Task: estimate the HSE result for Pr3GaO6 in Cmc21, No. 36 (remark: 4f levels left out).
Answer: calculated electronic band gap 5.26 eV

Task: estimate the r2SCAN+rVV10 result for Bi3SbSe6 in P21/m, No. 11.
Answer: ΔE_f -0.38 eV per atom

Q: What does r²SCAN give for AcMg3Zn2 in P6/mmm, No. 191?
A: The volume per atom is 23.6 Å³ per atom.

Q: What does TDDFT on the F centre (PBE0, in an embedded cluster) give for Cs2MgF4 in I4/mmm?
A: The band-averaged optical absorption energy of the F centre calculated with TD-DFT is 2.93 eV, the photon energy hν of the lowest F-centre band component (TDDFT) is 2.84 eV and the splitting of the F-center band components at the TD-DFT level is 0.14 eV.